{"formula": "ErH3", "sg": "Fm-3m", "xc": "r²SCAN", "distance between the nearest erbium and hydrogen atoms [Å]": 2.19, "shortest H–H bond length [Å]": 2.19}
{"formula": "Y4Sb2PS", "sg": "P2/m", "xc": "r2SCAN+rVV10", "distance between the nearest yttrium and phosphorus atoms [Å]": 2.84, "distance between the nearest yttrium and sulfur atoms [Å]": 2.88, "distance between the nearest yttrium and antimony atoms [Å]": 3.01}
{"formula": "FrF5", "sg": "C2/c", "xc": "r²SCAN", "shortest F–F bond length [Å]": 1.42, "distance between the nearest francium and fluorine atoms [Å]": 3.00}
{"formula": "Fr2PuI6", "sg": "Fm-3m", "xc": "r2SCAN+U", "distance between the nearest plutonium and iodine atoms [Å]": 3.00, "distance between the nearest francium and iodine atoms [Å]": 4.27}
{"formula": "K2Ag2HfS4", "sg": "C222", "xc": "r2SCAN+rVV10", "distance between the nearest hafnium and sulfur atoms [Å]": 2.40, "distance between the nearest silver and sulfur atoms [Å]": 2.56, "distance between the nearest potassium and sulfur atoms [Å]": 3.38}
{"formula": "Sr2Pd2In3", "sg": "C2/m", "xc": "r²SCAN", "distance between the nearest palladium and indium atoms [Å]": 2.75, "distance between the nearest strontium and palladium atoms [Å]": 3.10}
{"formula": "RbPdRu2O8", "sg": "C2/m", "xc": "r²SCAN", "distance between the nearest ruthenium and oxygen atoms [Å]": 1.72, "distance between the nearest palladium and oxygen atoms [Å]": 2.00, "distance between the nearest rubidium and oxygen atoms [Å]": 2.93}
{"formula": "HfW2Fe9", "sg": "R-3m", "xc": "r²SCAN", "shortest Fe–Fe bond length [Å]": 2.38, "distance between the nearest tungsten and iron atoms [Å]": 2.74, "distance between the nearest hafnium and iron atoms [Å]": 2.78}